Computed values

- Cd5HgZn2Te8 [P3m1]: Stillinger-Weber (force field) lowest optical phonon at the zone centre (negative if imaginary) 17.38 cm⁻¹
- Ti3MoCu2 [P4/mmm]: PET-OMat-S (machine-learned potential) lowest optical phonon at the zone centre (negative if imaginary) 90.09 cm⁻¹
- Ca4Mg2BiAsSb2 [Pm]: DFT-HSE06 lowest optical phonon at the zone centre (negative if imaginary) 59.23 cm⁻¹
- VNbMoP3 [R3], biaxial ε∥ = +1.6%, (0001) plane: DFT-PBEsol lowest optical phonon at the zone centre (negative if imaginary) 196.6 cm⁻¹